Calculated properties

With PET-MAD-S 1.6 (machine-learned potential), we obtain for PbCd3S4 [No. 8] a bulk modulus of 35 GPa. Calculations on the (100) surface of Sr2CeO4 [Pbam] (6.1 Å film) with DFT-r2SCAN yield an electron affinity of 2.56 eV. Calculations on Cd4Zn3S7 [No. 44] with PET-MAD-S 1.6 (machine-learned potential) yield a shear modulus (Hill average) of 21.54 GPa, a Young's modulus (Hill average) of 58.25 GPa and a Poisson's ratio (Hill average) of 0.352. Calculations on a vanadium-for-Ta substitution in D022 tantalum trialuminide [No. 139] (1 of 9 replaced) with DFT-HSE06 yield a density of states within about 0.4 eV of the Fermi level of 0.128 states/eV per atom. Calculations on a (0001) film of Ta5Mo2 (about 13 Å thick ({111} on the underlying cubic axes), with Nb for the outermost Ta) with DFT-HSE06 yield a density of states within about 0.2 eV of the Fermi level of 0.929 states/eV per atom. Calculations on the (100) surface of Mn4Co3Ni [I4/mmm] (8.0 Å film) with r2SCAN+rVV10 yield a density of states within about 0.2 eV of the Fermi level of 0.485 states/eV per atom, a spin polarisation near the Fermi level of 7.40 % and a largest spin moment on one atom of 3.760 μB. With GAM, we obtain for a Cu-for-Si substitution (Cu_Si) (10-fold site) in Ta5Si3 (pentatantalum trisilicide) [No. 69] (1 of 12 replaced) a density of states within about 0.4 eV of the Fermi level of 0.306 states/eV per atom. With DFT-r2SCAN, we obtain for a neutral Al-on-Y antisite (Al_Y) in YCuZnAl2 [No. 107] (25-atom supercell) (remark: doubtful: the average over energy may be far from the value at the Fermi level itself, and can even change the other way) a density of states within about 0.4 eV of the Fermi level of 0.335 states/eV per atom. Calculations on a Hg-for-In substitution (Hg_In) (site 2 of 3) in ScIn3Ga4N8 [No. 6] (1 of 6 replaced) with r2SCAN+SOC yield a calculated widest gap near the Fermi level of 0.773 eV and a calculated gap between filled and empty levels of 0.000 eV. With DFT-PBEsol, we obtain for the (11-20) surface of TaSn2 [P6222] (11.6 Å film) a density of states within about 0.2 eV of the Fermi level of 0.623 states/eV per atom. Calculations on a Cu-for-Zn substitution (Cu_Zn) in MgHgZn2Se4 [No. 121] (1 of 8 replaced) with B3LYP yield a calculated widest gap near the Fermi level of 1.310 eV and a calculated gap between filled and empty levels of 0.000 eV. With DFT-HSE06, we obtain for a (11-20)-oriented surface of Fe2Si (diiron silicide) [No. 164] (film thickness 5.8 Å) a magnetic moment of 1.79 μB/atom.